DFT results

A Ga atom (bonded to 4 O; to 6 O without the defect; 2.24 Å from the defect) at an O vacancy (charge +2; the missing O was bonded to 2 In and 1 Ga; nearest metals In at 2.1 Å, Ga at 2.2 Å, In at 2.5 Å, In at 2.9 Å and In at 3.1 Å) in amorphous indium-gallium oxide (1:2 In:Ga) was studied in LAK on r2SCAN geometries (remark: such values missed their lab check; a learned potential made the glass; includes a lasting rearrangement of the glass), where its ⁷¹Ga C_Q equals 17.5 MHz.
A Ga atom (bonded to 4 O at 1.81 to 1.89 Å) (the higher in coupling of 2 such) in amorphous gallium-zinc oxide (1:1 Ga:Zn) (defect-free, quenched sample 6) was studied in r2SCAN with semicore states (remark: such values missed their lab check; a learned potential made the glass), where its ⁷¹Ga C_Q equals -17.5 MHz.